Calculated properties

Task: estimate the r2SCAN+rVV10 result for the (110) surface of anatase (I41/amd) TiO2 (with water at a chemical potential of -1.5 eV from a free molecule's energy at 0 K, lowest termination found) (remark: not checked against measurements).
Answer: water coverage 3.9 H2O per nm²

Q: What does r2SCAN+rVV10 give for the (010) crystal face of the monoclinic P21/c polymorph of HfO<sub>2</sub> (with water at a chemical potential of -1.0 eV from a free molecule's energy at 0 K, lowest termination found) (remark: not checked against measurements)?
A: The water coverage is 7.6 H2O per nm².

Task: estimate the r2SCAN+rVV10 result for the (001) surface of non-polar orthorhombic (Pbcn) ZrO2 (with water at a chemical potential of -1.5 eV from a free molecule's energy at 0 K, lowest termination found) (remark: not checked against measurements; the Pbcn crystal isn't quite a minimum).
Answer: water coverage 7.1 H2O per nm²

Task: estimate the r2SCAN+rVV10 result for the (-101) crystal face of the monoclinic P21/c polymorph of Hf<sub>0.5</sub>Zr<sub>0.5</sub>O<sub>2</sub> (with water at a chemical potential of -1.5 eV from a free molecule's energy at 0 K, lowest termination found) (remark: not checked against measurements).
Answer: water coverage 2.9 H2O per nm²

Task: estimate the r2SCAN+rVV10 result for the (110) surface of zinc blende (F-43m) AlN (with water at a chemical potential of -1.5 eV from a free molecule's energy at 0 K, lowest termination found) (remark: not checked against measurements).
Answer: water coverage 9.3 H2O per nm²

Task: estimate the r2SCAN+rVV10 result for the (0001) surface of α (corundum, R-3c) Al2O3 (with water at a chemical potential of -1.0 eV from a free molecule's energy at 0 K, lowest termination found) (remark: not checked against measurements).
Answer: water coverage 10.2 H2O per nm²

Q: What does r2SCAN+rVV10 give for the (100) surface of cubic (fluorite, Fm-3m) CeO2 (with water at a chemical potential of -1.5 eV from a free molecule's energy at 0 K, lowest termination found) (remark: not checked against measurements)?
A: The water coverage is 6.8 H2O per nm².